{"formula": "Al(CH3CH(CH2)CH3)2F adsorbed on Al/Co-terminated CoAl(110)", "xc": "rev-vdW-DF2", "remark": "some starts fell apart, so it may be short-lived", "shortest bond from adsorbate Al to surface Co [Å]": 2.48, "shortest bond from adsorbate Al to surface Al [Å]": 2.89, "shortest bond from adsorbate F to surface Al [Å]": 1.88, "longest Al-C bond length within the adsorbate [Å]": 2.01, "longest C-C bond length within the adsorbate [Å]": 1.53, "C-H bond length within the adsorbate [Å]": 1.16}